According to RPBE, the CuBiSeO(100) surface (P4/nmm) (7.9 Å thick film) has a conduction band minimum below the vacuum level of 3.60 eV.

At the MACE-MPA-0 (machine-learned potential) level, the CuAu(11-20) surface (P-6m2) (4.3 Å thick film) shows a surface energy γ of 0.94 J/m^2.